Computed values

DFT (r2SCAN) gives rhombohedral CaBiO3 [R3] (remark: signs depend on the cell's orientation) a piezoelectric strain coefficient (d11) of -2.0 pC/N, a piezoelectric strain coefficient (d14) of -4.7 pC/N, a piezoelectric strain coefficient (d15) of 13.9 pC/N, a piezoelectric strain coefficient (d22) of 1.3 pC/N, a piezoelectric strain coefficient (d31) of -5.1 pC/N and a piezoelectric strain coefficient (d33) of 19.8 pC/N.
DFT (r2SCAN) gives orthorhombic CaSeO4 [Cmce] a highest mode slope of 6.4 cm-1/GPa, a highest mode Gruneisen parameter of 0.47, a least Gruneisen parameter of modes from 50 cm-1 of -1.2 and a bulk modulus of 68 GPa.
hybrid DFT (HSE06) gives rhombohedral ZnIn2SnO6 [R3] an electronic permittivity of 4.09, a refractive index of 2.02, a birefringence of 0.051, a reflectance below the gap of 0.115 and an electronic polarisability of 14.6 Å³ per formula unit.
hybrid DFT (HSE06) gives p-type carriers in rhombohedral KHoS2 [R-3m] a highest power factor over relaxation time (300 K) of 11 ×10¹⁰ W/(m K² s), a highest power factor over relaxation time (600 K) of 26 ×10¹⁰ W/(m K² s) and a highest power factor over relaxation time (900 K) of 43 ×10¹⁰ W/(m K² s).
r2SCAN+SOC gives mobile electrons in trigonal Sr5Ta4O15 [P-3m1] a Seebeck coefficient at 300 K (doping 1e+18 per cm³) of -523 μV/K, a Seebeck coefficient at 300 K (doping 1e+19 per cm³) of -326 μV/K, a Seebeck coefficient at 300 K (doping 1e+20 per cm³) of -147 μV/K and a Seebeck coefficient at 300 K (doping 1e+21 per cm³) of -65 μV/K.
r2SCAN+SOC gives p-type carriers in 2H-SiC [P63mc] a Seebeck coefficient at 300 K (doping 1e+18 per cm³) of 584 μV/K, a Seebeck coefficient at 300 K (doping 1e+19 per cm³) of 386 μV/K, a Seebeck coefficient at 300 K (doping 1e+20 per cm³) of 196 μV/K and a Seebeck coefficient at 300 K (doping 1e+21 per cm³) of 65 μV/K.
r2SCAN+SOC predicts that mobile electrons in monoclinic Bi10Mo3O24 [C2] has a highest power factor over relaxation time (300 K) of 4.2 ×10¹⁰ W/(m K² s), a highest power factor over relaxation time (600 K) of 6.0 ×10¹⁰ W/(m K² s) and a highest power factor over relaxation time (900 K) of 6.2 ×10¹⁰ W/(m K² s).
r2SCAN+U gives trigonal Ca2VO3 [P-3m1] (T = 300 K) a lattice thermal conductivity within one 100 nm grain (a) of 18 W/(m K), a lattice thermal conductivity within one 100 nm grain (b) of 18 W/(m K) and a lattice thermal conductivity within one 100 nm grain (c) of 13 W/(m K).
DFT (r2SCAN) predicts that orthorhombic CuAuIn2S4 [Fmm2] has a static dielectric constant of 11.6.
hybrid DFT (HSE06) predicts that monoclinic BiCuIrO5 [Cc] has an electronic permittivity of 11.9, a refractive index of 3.46, a birefringence of 1.900, a reflectance below the gap of 0.304 and an electronic polarisability of 19.7 Å³ per formula unit.
DFT (r2SCAN) predicts that orthorhombic K5ScO4 [Pmmn] has a mean on site force constant (K) of 50 N/m, a mean on site force constant (Sc) of 332 N/m and a mean on site force constant (O) of 111 N/m.
DFT (r2SCAN) gives monoclinic BaGaTaO5 [C2/c] an electron Frohlich coupling of 2.58, an electron polaron binding of 185 meV, an electron polaron mass of 1.3 m_e, a hole Frohlich coupling of 5.42, a hole polaron binding of 408 meV and a mean longitudinal polar phonon of 69 meV.